Computed values

B20 cobalt monosilicide (P213) by PBEsol → longitudinal speed of sound in a polycrystal 7.765 km/s, transverse speed of sound in a polycrystal 4.327 km/s, elastic Debye temperature 654.1 K [experiment: Debye temperature = 625 K (B20, from elastic constants)]
TaMoVCrC2 (P4mm), +2% uniaxial strain along [110], other dimensions held by r2SCAN → lowest optical phonon at the zone centre (negative if imaginary) 139.2 cm⁻¹